Computed values

Within DFT-PBEsol, CdSrCs2Cl6 (Fm-3m) (remark: without LO-TO splitting) is found to have an ω_max(Γ) of 282 cm⁻¹. Within DFT-HSE06, GaSc2N3 (Immm) (on the lattice of Sc2AlN3) is found to have a theoretical Eg (direct) of 2.841 eV.